Simulation summary

When Bi substituting for Sn (site 5 of 6) in Sn6Ge3Si5 (P1) (1 in 12) is calculated with LDA (remark: doubtful: it includes the strain energy of another functional's geometry), the ΔE_sub is 0.67 eV. When the Ge_Si defect (10-fold site) in Ta5Si3 (Fmmm, #69) (1 in every 12 substituted) is calculated with PBEsol, the ΔE_sub is 0.47 eV. When the Sn_Si defect (8-fold site) in Ca5Si3 (Fmmm, #69) (1 in every 12 substituted) is calculated with PET-OMat-S (machine-learned potential), the ΔE_sub is -0.83 eV. We ran MACE-MPA-0 (machine-learned potential) on the C_Ge defect (site 2 of 3) in ordered Ge0.375Si0.625 (Pm, #6) (1 in every 12 substituted) and found that its ΔE_sub is 1.70 eV.